DFT results

1. substitutional Al at the Ni site of the Σ5 (310)[001] symmetric tilt grain boundary in CsCl-type NiAl, one antisite atom per 0.78 nm²: RPBE (remark: not checked against measurements) Rice-Wang change in work of separation per antisite atom, with the antisite atom at its most stable site on either fracture surface (negative = embrittling) -0.95 eV
2. cobalt substituting for silicon at the Σ5 (310)[001] symmetric tilt grain boundary in fluorite CoSi2, one antisite atom per 0.89 nm²: RPBE (remark: not checked against measurements; the host has moments that may be an artifact; the fracture surfaces are metastable) Rice-Wang change in work of separation per antisite atom, with the antisite atom left at its as-cleaved site (negative = embrittling) -0.39 eV
3. Al replacing Cu at the (211) twin in θ CuAl2, one antisite atom per 0.74 nm²: r²SCAN (remark: not checked against measurements) Rice-Wang change in work of separation per antisite atom, with the antisite atom at its most stable site on either fracture surface (negative = embrittling) -0.24 eV, change in the work of separation per unit area for an antisite atom at its lowest-energy site on either of the two fracture surfaces -0.05 J m-2, ΔE_seg (free surface) for an antisite atom moving from a bulk CuAl2 substitutional site to its lowest-energy site on either fracture surface, negative if bound -0.63 eV
4. aluminum atom replacing ruthenium at the Σ3 [1-10](112) symmetric tilt grain boundary in RuAl of CsCl type, one antisite atom per 0.87 nm²: r²SCAN (remark: not checked against measurements; the host has moments that may be an artifact) Rice-Wang change in work of separation per antisite atom, with the antisite atom at its most stable site on either fracture surface (negative = embrittling) -1.34 eV, change in the work of separation per unit area for an antisite atom at its lowest-energy site on either of the two fracture surfaces -0.25 J m-2, ΔE_seg (free surface) for an antisite atom moving from a bulk RuAl substitutional site to its lowest-energy site on either fracture surface, negative if bound -1.98 eV
5. Si substituting for Mo at the (211) twin boundary in C11b MoSi2, one antisite atom per 0.85 nm²: r²SCAN (remark: not checked against measurements) Rice-Wang change in work of separation per antisite atom, with the antisite atom at its most stable site on either fracture surface (negative = embrittling) -2.31 eV, change in the work of separation per unit area for an antisite atom at its lowest-energy site on either of the two fracture surfaces -0.43 J m-2, ΔE_seg (free surface) for an antisite atom moving from a bulk MoSi2 substitutional site to its lowest-energy site on either fracture surface, negative if bound -4.96 eV
6. Al substituting for Sc at the coincidence interface of Al3Sc(111) with Ti-terminated TiN(111), one antisite atom per 0.87 nm², matched at 1:4 surface cells, rotated by 0°, TiN strained by -3.4% and -3.4%: RPBE (remark: the same calculation in r2SCAN missed its lab check; an idealized interface, with no sites tried inside the TiN; the conductor would break within itself first) Rice–Wang strengthening energy per antisite atom on the TiN fracture surface (positive if strengthening, negative if embrittling) 1.43 eV